Calculated properties

a shorted capacitor of wurtzite Al0.67Sc0.33N (0001) between Al(111) electrodes, 8 cation planes thick, ordered alloy with zigzag chains of the rarer cation, fcc Al strained to fit the film, abrupt single-domain model, polarized from bottom to top, with one N moved from the film's outermost layer into the electrode at the bottom interface, one per 55 Å², neutral cell, planes counted from the interface that the polarization points away from by r2SCAN+rVV10 (remark: not checked against measurements; an electrode reconstructed) → energy shift of the bands in cation layer 1 upon defect formation (E<sub>F</sub> set to zero) -0.34 eV, energy shift of the bands in cation layer 2 upon defect formation (E<sub>F</sub> set to zero) -0.09 eV, energy shift of the bands in cation layer 3 upon defect formation (E<sub>F</sub> set to zero) -0.06 eV, energy shift of the bands in cation layer 4 upon defect formation (E<sub>F</sub> set to zero) -0.06 eV, energy shift of the bands in cation layer 5 upon defect formation (E<sub>F</sub> set to zero) -0.04 eV, energy shift of the bands in cation layer 6 upon defect formation (E<sub>F</sub> set to zero) -0.03 eV
RuCp2 adsorbed on chlorinated α-Al2O3(0001), with 5.1 terminal Cl and 5.1 bridging OH per nm², coverage 0.73 × 10¹⁴ cm⁻², molecular state by rev-vdW-DF2//r2SCAN+rVV10 (remark: not checked against measurements) → adsorption energy, negative when adsorption is favourable -0.29 eV
hydroxylated monoclinic HfO2(-111), with 2.3 terminal OH and 2.3 bridging OH per nm², band of the bend of OH bonded to Hf and Mo (mixed with the Hf-O stretch of OH bonded to Hf and Mo; the lower in wavenumber of 2 such; one mode per cell) at the reacting site after the step O-MoF5* + H2O → O-MoF4(OH)* + HF (earlier: MoF6 binds at O-H and loses F as HF), 1.3 nm² cell by r2SCAN+rVV10 (remark: other bonds also changed, which the equation doesn't show; the product may have lower forms; less sure, as it couples to atoms that were held) → assigned motion's contribution to the vibrational band 31 %
amorphous gallium zinc oxide with an atomic Ga:Zn ratio of 1:2, Ga atom (bonded to 5 O; to 4 O without the defect; 3.71 Å from the defect) at an O vacancy with one H 2.1 Å away (charge +1; as H on metal; the missing O was bonded to 3 Ga; the metals nearest to the vacant site are Ga at 1.9 Å, Ga at 2.2 Å, Ga at 2.4 Å, Zn at 2.6 Å and Zn at 2.7 Å) by r2SCAN (remark: not checked against measurements; a learned potential made the glass; without the cell's charged background, about 0.2 eV higher per unit of positive charge; with the core hole its sign may differ) → initial-state Ga 1s binding energy relative to the average for gallium in the defect-free film 0.21 eV, initial-state Ga 1s core-level binding energy shift relative to the same atom in the defect-free structure 0.28 eV
an O vacancy near the interface of amorphous Al2O3 on amorphous InGa3Zn2O8, 0.7 Å into the amorphous Al2O3 from interface 1 by r2SCAN (remark: one site in one model; one charge is only metastable; a lower state of another sort isn't counted; a lower structure may be missing; the same calculation in HSE06 missed its lab check) → thermodynamic transition level ε(+2/+1) relative to the valence band maximum of amorphous InGa<sub>3</sub>Zn<sub>2</sub>O<sub>8</sub> 3.64 eV, thermodynamic transition level ε(+2/0) relative to the valence band maximum of amorphous InGa<sub>3</sub>Zn<sub>2</sub>O<sub>8</sub> 3.09 eV
chlorine at the Σ17 (530) symmetric grain boundary with tilt axis [001] in body-centred cubic tungsten, replacing W, 1.14 solute atoms per nm² by LAK + Landauer transport (remark: the same calculation in r2SCAN missed its lab check on pure metals' clean boundaries; may not be converged) → change in specific resistance relative to the clean grain boundary -0.050 fΩ m², area-specific resistance 1.72 fΩ m², electron reflection coefficient R (mean) 55.9 %, Landauer conductance per unit area 0.3242 ×10¹⁵ S/m²
the reaction 3 MoO2Br2(g) + 12 SiH3Cl(g) → MoSi2(s) + 2 MoOBr3(g) + 6 SiCl2(g) + 4 SiO(g) + 18 H2(g) by RPBE//rev-vdW-DF2 (remark: this method missed its lab check, putting depositions too far uphill) → ΔE<sub>el</sub> for the reaction 12.52 eV, reaction free energy at 200 °C with each gas at 1 bar 2.54 eV, reaction free energy at 300 °C with each gas at 1 bar 0.67 eV, reaction free energy at 400 °C with each gas at 1 bar -1.21 eV
reaction Cu(acac)2* + H* → Cu(acac)* + Hacac* on Al-terminated θ-CuAl2(001) precovered with 16.4 H per nm², 1.83 nm² cell, Hacac: acetylacetone (enol), acac: acetylacetonate by rev-vdW-DF2 (remark: this method missed its lab check on clean surfaces' barriers; the surface itself rearranges; the layer rearranges into a higher form than its reference, and a lower one may exist; may include a further rebuilding of the surface; the clean surface was searched harder than the layer; only an estimate, as no saddle converged; it binds differently on the clean surface; the clean surface's cell may differ in width; further bonds break past the saddle) → change in transition-state energy from the clean surface, with both energies relative to the gas 0.14 eV
bare Au(111), band of the Au-Si stretch of Si bonded to Au and three C (mixed with the skeletal bend at Si bonded to Au and three C; one mode per cell) at the reacting site after the step SiMe3(NMe2) → SiMe3* + NMe2*, 1.2 nm² cell by PBEsol (remark: not checked against measurements; the real surface's full reconstruction is left out; the product may have lower forms) → IR band intensity per simulation cell (electric field along the surface normal) 9.0 km/mol
reaction HfCl<sub>4</sub>(g) + 3 SiH<sub>4</sub>(g) → HfSi(s) + 2 SiCl<sub>2</sub>(g) + 6 H<sub>2</sub>(g) by RPBE//rev-vdW-DF2 (remark: this method missed its lab check, putting depositions too far uphill) → ΔE<sub>el</sub> for the reaction 3.81 eV, reaction free energy at 200 °C with each gas at 1 bar 1.31 eV, reaction free energy at 300 °C with each gas at 1 bar 0.84 eV, reaction free energy at 400 °C with each gas at 1 bar 0.36 eV
gaseous Mo(O2CH), name: (formato)molybdenum by G0W0@ωB97X-D3(BJ)//ωB97X-D3(BJ) (remark: not checked against measurements) → binding energy of occupied level 13 counted down from the HOMO, degenerate levels counted once 32.8 eV
alpha-gallium(III) nitride, Ge<sub>Ga</sub>–Cd<sub>Ga</sub> pair, minimum-energy configuration at every charge state by HSE06 (remark: not checked against measurements) → ε(+1/0) − E<sub>VBM</sub> at ΔV/V = -1.5% (hydrostatic) 0.142 eV, ε(+1/0) − E<sub>VBM</sub> at ΔV/V = +1.5% (hydrostatic) 0.158 eV, ε(+1/0) − E<sub>VBM</sub> at -2% biaxial (001) strain 0.133 eV, ε(+1/0) − E<sub>VBM</sub> at +2% biaxial (001) strain 0.062 eV, CTL (+1/0) from the valence band edge at -1% strain, [100] uniaxial loading, most favourable orientation 0.135 eV, CTL (+1/0) from the valence band edge at +1% strain, [100] uniaxial loading, most favourable orientation 0.145 eV
α-cristobalite SiO<sub>2</sub>(101) surface with 4.9 single silanol groups per nm², C atom (in C6H17N3Zr; bonded to 2 H, N and Zr) of the adsorbed product of the step O-Zr(NMe2)3* + O → O-Zr(NMe2)2(NMeCH2)* + OH (earlier: Zr(NMe2)4 binds at O-H and loses NMe2 as HNMe2), adsorbed at a surface density of 0.61 × 10¹⁴ per cm² by r2SCAN ΔSCF on r2SCAN+rVV10 geometries (remark: not checked against measurements; the product may have lower forms; less sure, as electrons probably drifted into a level that the hole pulls down) → ΔBE C 1s vs. isolated Zr(NMe2)4 molecule (C bonded to 3 H and N, 8-atom average) -1.22 eV, final-state contribution to the C 1s core-level binding-energy shift relative to C bonded to 3 H and N in gas-phase Zr(NMe2)4, averaged over 8 such atoms -1.72 eV
a Si dangling bond (backed by three C) with P in place of the Si near the interface of Al2O3 on 4H-SiC(0001), 0.9 Å into the 4H-SiC from interface 1, the Si face, (0001), of 4H-SiC against Al2O3 by TASK (remark: one site in one model; the same calculation in HSE06 missed its lab check) → E(+1/0) − E<sub>V</sub> in terms of the 4H-SiC valence band edge 0.30 eV
H-terminated Si(111) (one H per surface Si atom), etch step (*Si)SiI3 + I2(g) → *SiI + SiI4(g) (I2 breaking the last Si-Si back bond; once the site has reacted with 2 HI), A<sub>cell</sub> = 1.15 nm² by HSE06-D3(BJ)//r2SCAN+rVV10 (remark: not checked against measurements) → initial-state adsorption energy E<sub>ad</sub> (negative for binding) -0.71 eV
reactant complex of the gas-phase reaction MoH2Cp2 + Si(NH2)(OSiH3)3 → MoH(NHSi(OSiH3)3)Cp2 + H2, singlet; second reactant: a molecular model of an amino group on oxide; surface modeled: silicon oxynitride by ωB97X-D3(BJ) → d(Mo–H) for the bond broken by the reaction 1.68 angstrom, Mayer bond order of the reaction's scissile Mo–H bond 0.84, d(H–N) for the bond broken by the reaction 1.01 angstrom, Mayer bond order of the reaction's scissile H–N bond 0.88, r(Mo–N) for the bond made in the reaction 4.01 angstrom, Mayer bond order of the Mo–N bond formed in the reaction 0.00
clean Rh(111) surface, band of the bend of CH bonded to two C and Ru (mixed with the C-C stretch of CH bonded to two C and Ru; the 4th highest in wavenumber of 6 such; 2 modes per cell) at the reacting site after the step RuCp2 → Ru(C5H5)* + C5H5*, 1.0 nm² per periodic cell by r2SCAN+rVV10 (remark: such values missed their lab check in r2SCAN+rVV10; the product may have lower forms) → harmonic band position averaged over modes with intensities as weights 1012 cm⁻¹, harmonic band position after H → D exchange 775 cm⁻¹
Nb<sub>2</sub>O<sub>5</sub> (amorphous), one N2 molecule by PBE0-D3(BJ) on r2SCAN+rVV10 geometries (remark: not checked against measurements; a learned potential made the glass; in some cells a lower path may be missing) → median percolation barrier for permeation through 5 glass cells, each measured from the free gas 2.02 eV
otherwise clean Ge(001)-2×1, reaction SiCl3* → SiCl2* + Cl* (decomposition of an adsorbed fragment; the group's Cl moves to a surface Ge atom that is bonded to its site, and its Si atom bonds to a surface Ge atom that is bonded to its site) at neighbouring atoms of two dimers in one row (Ge-SiCl3 and Ge-Cl), 2.56 nm² cell by r2SCAN+rVV10 (remark: not checked against measurements) → ΔE<sub>rxn</sub>, product at the best site found -0.07 eV
hydroxylated (0001) slab of hexagonal La<sub>2</sub>O<sub>3</sub> (OH coverage: 10.0 nm⁻²), Al atom (in AlCl2; bonded to 2 Cl, and to 2 O of the surface) of the adsorbed product of the step O-H* + AlCl3 → O-AlCl2* + HCl, adsorbed at a surface density of 0.83 × 10¹⁴ per cm² by r2SCAN on r2SCAN+rVV10 geometries (remark: one of several forms of this termination; the surface is metastable, as it has a lower form; the product may have lower forms; a little less sure, as it converged slowly) → net Bader charge of the core-ionized aluminum atom, core-hole charge included 2.73 e, ΔN<sub>Bader</sub> of the adsorbate (core-hole state minus ground state, overestimates charge transfer) 0.32
amorphous In-Ga oxide (In:Ga = 2:1), In atom (bonded to 4 O and 1 H; to 6 O without the defect; 2.00 Å from the defect) at interstitial H (charge -1; as H on metal; nearest metals In at 1.8 Å, In at 2.0 Å, Ga at 2.4 Å, Ga at 3.3 Å and Ga at 3.6 Å) by HSE06 on r2SCAN geometries (remark: such values missed their lab check, which had only other elements; a learned potential made the glass; usually not the lowest form at this charge) → C_Q(¹¹⁵In) -327 MHz
cubic dysprosium(III) oxide, point defect Pd<sub>i</sub>, chemical potentials referenced to the elemental phases by HSE06 (remark: a lower state may be missing; a hybrid suits this metal reservoir poorly; the guest's 4f shell is frozen; not checked against measurements) → defect formation enthalpy with the Fermi energy at midgap 3.40 eV, equilibrium charge state for a mid-gap Fermi level 1 e, formation energy at the VBM for charge state +4 -2.95 eV, formation energy at the VBM for charge state +3 -2.32 eV, formation energy at the VBM for charge state +2 -1.30 eV, formation energy at the VBM for charge state +1 0.67 eV
4H-SiC (P63mc) with Zn on 1.56% of the Si sites (7.6×10²⁰ cm⁻³), periodic array of neutral dopants, site beside 4 C (hexagonal), at the undoped r2SCAN lattice, site symmetry 3m, no spin-orbit coupling by HSE06 on r2SCAN geometries (remark: not checked against measurements; another form is close in energy, and other methods may prefer it; one dopant per cell can't show mixed charge states) → host-band free-carrier count per dopant 0.00
aqueous-phase scission of the titanium–oxygen bond in Ti(OH)<sub>3</sub>-OTi(OH)<sub>3</sub> (a molecular model for TiO<sub>2</sub>) by the HF<sub>2</sub>⁻ ion, pathway with the entering group first bound to the metal, at 1 M etchant with 3 more explicit waters by PBE0-D3(BJ)/SMD//B3LYP-D4 (remark: this method missed its lab check; includes the metal's uptake of water; the metal may hold too few waters; forms with a further bridge, which can be much lower, were left out) → free energy of the product complex with respect to the isolated reactants at 25 °C -1.3 kJ mol⁻¹
amorphous multicomponent oxide with In, Ga and Zn cations in a mole ratio of 3:1:2, O atom (bonded to 3 Ga; 2.86 Å from the defect) at interstitial H (charge -1; as a hydroxyl; nearest metals Ga at 2.3 Å, Zn at 2.6 Å, In at 2.7 Å, Ga at 2.8 Å and In at 2.8 Å) by r2SCAN (remark: such values missed their lab check; a learned potential made the glass; it may ionize in a larger cell; metals trap two of the electrons, and in HSE06 such forms are almost never as stable as charge +1) → ¹⁷O QCC (C_Q) 6.50 MHz, EFG asymmetry parameter η 0.06
CH2CH2I adsorbed on Ir(111) precovered with 4.8 I per nm², 1.03 nm² cell by optB88-vdW//rev-vdW-DF2 (remark: the same calculation in rev-vdW-DF2 missed its lab check on clean surfaces) → formation energy relative to CH<sub>4</sub>(g), HI(g) and H<sub>2</sub>(g) 1.05 eV, E<sub>ads</sub> − E<sub>ads</sub>(clean surface), positive if weaker 0.65 eV
amorphous In-Ga-Zn oxide (In:Ga:Zn = 1:4:1), In atom (bonded to 4 O; to 5 O without the defect; 3.95 Å from the defect) at an O vacancy holding two H (charge +2; as one H on metal and a hydroxyl; the missing O was bonded to 3 Ga; nearest metals Ga at 1.5 Å, Zn at 2.9 Å, Ga at 3.0 Å, Ga at 3.0 Å and Ga at 3.0 Å) by r2SCAN (remark: not checked against measurements; a learned potential made the glass; includes a lasting rearrangement of the glass; without the cell's charged background, about 0.2 eV higher per unit of positive charge; with the core hole its sign may differ) → initial-state In 1s binding energy relative to the average for indium in the defect-free film 0.29 eV, initial-state In 1s core-level binding energy shift relative to the same atom in the defect-free structure 0.08 eV
unsupported 6-cation-layer slab model of the rutile (P42/mnm) GeO<sub>2</sub> (101) surface, 1:1 replacement of oxygen by NH, 2 per side in a 46 Å² (2×1) cell by r2SCAN+rVV10 (remark: not checked against measurements; sensitive to the arrangement of H; the k-mesh can miss a band edge) → ionisation energy I (mean of top and bottom faces) 6.72 eV, mean electron affinity of the two faces 4.46 eV, calculated bandgap (counting any surface states) 2.3 eV
elemental silver (space group Fm-3m, No. 225), Ni diffusing by the vacancy mechanism, substituting for Ag, as a complex with a vacant Ag site by optB86b-vdW on r2SCAN geometries (remark: the same calculation in r2SCAN missed its lab check on differences between solutes) → intrinsic diffusion activation energy (equilibrium vacancies) 1.91 eV, diffusion activation energy at constant vacancy concentration 0.96 eV
aqueous conversion of [Zn(C6H5N3)2(H2O)4]²⁺ (octahedral, singlet, ligand bound by 2 ring N, protonated at ring N ×2) to [Zn(C6H5N3)2(H2O)3]²⁺ (trigonal bipyramidal, singlet, ligand bound by 2 ring N, protonated at ring N ×2), balanced by liquid water; ligand, in any protonation state: benzotriazole by PBE0-D3(BJ)/SMD//B3LYP-D4 with no outer waters (remark: not checked against measurements) → ΔG° at 25 °C 3.7 kJ mol⁻¹
amorphous In-Ga-Zn oxide (In:Ga:Zn = 5:1:6), O atom (bonded to 1 In and 3 Zn; 2.97 Å from the defect) at interstitial H (charge -1; as H on metal; nearest metals Zn at 1.7 Å, Zn at 1.8 Å, Zn at 2.9 Å, Zn at 2.9 Å and In at 3.1 Å) by r2SCAN (remark: such values missed their lab check; a learned potential made the glass; usually not the lowest form at this charge) → ¹⁷O QCC (C_Q) 2.74 MHz, EFG asymmetry parameter η 0.77
V_O–H complex near the a-HfO<sub>2</sub>/a-Al<sub>2</sub>O<sub>3</sub> interface, in the amorphous HfO<sub>2</sub>, 5.5 Å away from interface 1 by HSE06 (remark: one site in one model; the passivant doesn't stay bonded at the defect) → total spin moment in charge state +3 0.00 μ_B, shortest bond length of the H atom, to O, charge state +3 0.980 angstrom, q<sub>IAO</sub>(H), charge state +3 0.38 e